SrCa4Zn5 [P4/mmm]
functional: r²SCAN
CIELAB lightness L*: 80
CIELAB a* (+ red, − green): -6
b* coordinate in CIELAB colour space: -1
CIE 1976 a,b chroma: 6